First-principles data

amorphous indium gallium zinc oxide with an atomic ratio of In:Ga:Zn = 5:1:6, In atom (with a share of the trapped electrons; neighbours O at 2.07, 2.13, 2.18 and 2.28 Å; nearest metal Ga at 2.70 Å; 1.83 Å from the defect) at an O vacancy (charge 0; the missing O was bonded to 2 In, 1 Ga and 1 Zn; nearest metals Ga at 1.6 Å, In at 1.8 Å, Zn at 2.3 Å, In at 2.7 Å and In at 3.5 Å) by LAK ΔSCF on r²SCAN geometries (remark: not checked against measurements; a learned potential made the glass) -> XPS chemical shift ΔEb of the In 3d level relative to its mean in the defect-free film -0.38 eV
Al2O3 film on a cation-terminated (001) In0.5Ga0.5As substrate, In atom (bonded to 3 As at 2.68 to 2.75 Å and 1 In at 3.07 Å; 2.1 Å from the defect's centre; 6.8 Å into the In0.5Ga0.5As from the interface) at an As vacancy (charge +1; 7.9 Å into the In0.5Ga0.5As from the interface) in a stack by HSE06 ΔSCF (remark: atoms' shifts narrowly missed their lab check; one small model of the interface; the alloy is an ordered stand-in) -> ΔEB(In 3d) with respect to the mean EB inside the In0.5Ga0.5As without the defect 0.21 eV
a-InGaZnO4 at a low density of 5.24 g/cm³, In atom (neighbours O at 2.02, 2.05, 2.15, 2.19 and 2.26 Å; nearest metal Ga at 2.88 Å), pristine, quenched model 6 by r²SCAN ΔSCF (remark: not checked against measurements; a learned potential made the glass) -> XPS chemical shift ΔEb of the In 3d level relative to its mean in the defect-free film 0.24 eV
a-HfO2-coated a-InGaZnO4, In atom (bonded to 5 O at 2.04 to 2.26 Å; 1.4 Å into the amorphous InGaZnO4 from the interface) in a stack by PBEsol ΔSCF on HSE06 geometries (remark: atoms' shifts narrowly missed their lab check; one small model of the interface) -> In 3d chemical shift from the average binding energy in the bulk-like region of the amorphous InGaZnO4 -0.20 eV, In 3d binding-energy shift in the initial-state approximation, referenced to the mean line inside the amorphous InGaZnO4 layer -0.26 eV, total minus initial-state In 3d core-level shift (both relative to the mean line inside the amorphous InGaZnO4) 0.06 eV
amorphous In-Zn mixed oxide with a molar In-to-Zn ratio of 2:1, In atom (neighbours O at 2.12, 2.18, 2.23, 2.28 and 2.30 Å; H at 1.91 Å; nearest metal In at 3.15 Å; 1.91 Å from the defect) at interstitial H (charge -1; as H on metal; nearest metals In at 1.9 Å, In at 1.9 Å, In at 3.0 Å, In at 3.1 Å and In at 3.4 Å) by HSE06 ΔSCF on r²SCAN geometries (remark: not checked against measurements; a learned potential made the glass; the structure isn't a minimum in HSE06; usually not the lowest form at this charge; without the cell's charged background, about 0.2 eV higher per unit of positive charge) -> XPS chemical shift ΔEb of the In 3d level relative to its mean in the defect-free film -0.15 eV
amorphous indium gallium zinc oxide with an atomic ratio of In:Ga:Zn = 3:1:1, In atom (with a share of the trapped electrons; neighbours O at 2.13, 2.13 and 2.49 Å; nearest metal In at 2.95 Å; 2.92 Å from the defect) at interstitial H (charge -1; as a hydroxyl; nearest metals In at 2.7 Å, In at 2.7 Å, In at 2.9 Å, In at 3.0 Å and Ga at 3.0 Å) by HSE06 ΔSCF on r²SCAN geometries (remark: not checked against measurements; a learned potential made the glass; metals trap two of the electrons, and in HSE06 such forms are almost never as stable as charge +1; without the cell's charged background, about 0.2 eV higher per unit of positive charge) -> XPS chemical shift ΔEb of the In 3d level relative to its mean in the defect-free film -0.09 eV
amorphous In-Zn mixed oxide with a molar In-to-Zn ratio of 1:2, In atom (with a share of the trapped electrons; neighbours O at 2.24, 2.32, 2.48 and 2.54 Å; H at 2.06 Å; nearest metal In at 2.82 Å; 2.06 Å from the defect) at an O vacancy holding one H (charge -1; as H on metal; the missing O was bonded to 1 In and 2 Zn; nearest metals Zn at 1.8 Å, Zn at 2.0 Å, In at 2.2 Å, In at 3.2 Å and Zn at 3.3 Å) by r²SCAN ΔSCF (remark: not checked against measurements; a learned potential made the glass; it may ionize in a larger cell; metals trap two of the electrons, and in HSE06 such forms are almost never as stable as charge +1; without the cell's charged background, about 0.2 eV higher per unit of positive charge) -> XPS chemical shift ΔEb of the In 3d level relative to its mean in the defect-free film -0.02 eV
amorphous In-Ga-Zn oxide (In:Ga:Zn = 5:1:3), In atom (neighbours O at 2.11, 2.14, 2.15, 2.17 and 2.18 Å; nearest metal Ga at 3.17 Å; 2.36 Å from the defect) at an O vacancy (charge +2; the missing O was bonded to 4 In; nearest metals In at 2.1 Å, In at 2.4 Å, In at 2.5 Å, In at 2.6 Å and Zn at 3.7 Å) by LAK ΔSCF on r²SCAN geometries (remark: not checked against measurements; a learned potential made the glass; without the cell's charged background, about 0.2 eV higher per unit of positive charge) -> XPS chemical shift ΔEb of the In 3d level relative to its mean in the defect-free film 0.36 eV